DFT (LDA) predicts that trigonal lithium barium calcium phosphide Li2BaCaP2 [P-3m1, #164] has a hole mass (harmonic mean over directions) of 0.208 m_e.
TM gives monoclinic cadmium zinc mercury oxide Cd3ZnHg2O6 [C2/m, #12] (remark: doubtful) a hole mass (harmonic mean over directions) of 1.096 m_e.
DFT (r2SCAN) predicts that monoclinic Zn8HgCdS2Te8 [Cm, #8] has a hole mass (harmonic mean over directions) of 0.246 m_e and an energy of mixing from HgZn4STe4 and CdZn4STe4 in the R3m structure of 0.018 meV/atom.
rVV10 gives an atomically thin sheet of rhombohedral tantalum chromium oxide Ta2Cr2O11 [R-3m, #166] (1 monolayer) (remark: doubtful) a hole mass (harmonic mean over directions) of 1.546 m_e.
DFT (PBEsol) gives tetragonal sodium silver chloride NaAg4Cl5 [I4/mmm, #139] a hole mass (harmonic mean over directions) of 0.737 m_e, a shear modulus (Hill average) of 9.42 GPa, a Young's modulus (Hill average) of 26.56 GPa, an elastic constant C11 of 60.00 GPa and an elastic constant C12 of 47.31 GPa.
DFT (LDA) gives monoclinic Sr5N2SeS [Cm, #8] a hole mass (harmonic mean over directions) of 1.503 m_e.
r2SCAN+rVV10 predicts that tetragonal BiCa4Te2I [I4/mmm, #139] has a hole mass (harmonic mean over directions) of 0.439 m_e.
DFT (PBEsol) gives hexagonal potassium indium oxide KInO2 [P63/mmc, #194] (remark: doubtful) a hole mass (harmonic mean over directions) of 1.690 m_e.
DFT (r2SCAN) gives orthorhombic zinc magnesium sulfide ZnMg3S4 [Fmm2, #42] a hole mass (harmonic mean over directions) of 0.645 m_e.
DFT (PBEsol) gives monoclinic Ba5Sb2O2 [C2/m, #12] a hole mass (harmonic mean over directions) of 1.147 m_e.
DFT (PBEsol) predicts that hexagonal potassium strontium antimonide KSrSb [P63/mmc, #194] has a hole mass (harmonic mean over directions) of 0.141 m_e, a shear modulus (Hill average) of 17.69 GPa, a Young's modulus (Hill average) of 43.53 GPa, an elastic constant C11 of 52.34 GPa and an elastic constant C12 of 22.72 GPa.
LAK gives Ga2Al3PAs4 [Imm2] a hole mass (harmonic mean over directions) of 0.259 m_e.
mBEEF predicts that hexagonal silver gold aluminum oxide AgAuAl2O4 [P-6m2, #187] has a hole mass (harmonic mean over directions) of 0.456 m_e.
DFT (r2SCAN) gives rhombohedral SnInAlMgO6 [R3, #146] (remark: doubtful) a hole mass (harmonic mean over directions) of 1.747 m_e.
PBEsol+D3 predicts that triclinic lanthanum gold sulfide La3AuS6 [P-1, #2] (remark: doubtful) has a hole mass (harmonic mean over directions) of 0.867 m_e.
DFT (PBEsol) predicts that Mg5VO6 [C2/m] (remark: doubtful) has a hole mass (harmonic mean over directions) of 4.815 m_e.
DFT (r2SCAN) gives rhombohedral ZnYAsO [R-3m, #166] a hole mass (harmonic mean over directions) of 0.311 m_e.
rVV10 predicts that trigonal zirconium tin sulfide ZrSn2S6 [P-31m, #162] (remark: doubtful: the gap is so narrow that the bands may be inverted) has a hole mass (harmonic mean over directions) of 0.461 m_e.
DFT (r2SCAN) predicts that orthorhombic magnesium mercury zinc telluride Mg2HgZn2Te5 [Imm2, #44] has a hole mass (harmonic mean over directions) of 0.395 m_e.
DFT (r2SCAN) predicts that orthorhombic CaSr5As4P2 [Amm2, #38] has a hole mass (harmonic mean over directions) of 0.571 m_e and an energy of mixing from Ca3As2P and Sr3As2P in the P-62m structure of 5.411 meV/atom.
r2SCAN+D3(BJ)-ATM predicts that Na2ZrCl6 [R-3] has a hole mass (harmonic mean over directions) of 1.342 m_e.
DFT (LDA) predicts that monoclinic BaLi2SiSTeSe2 [Cm, #8] has a hole mass (harmonic mean over directions) of 0.616 m_e and an energy of mixing from Li2BaSiSSe3 and Li2BaSiSTe3 in the Cm structure of 7.040 meV/atom.
DFT (r2SCAN) gives monoclinic NaPSe3 [C2/m, #12] (remark: doubtful) a hole mass (harmonic mean over directions) of 0.706 m_e.
rVV10 predicts that PtS2Cl2 [C2/m] (remark: doubtful) has a hole mass (harmonic mean over directions) of 1.143 m_e.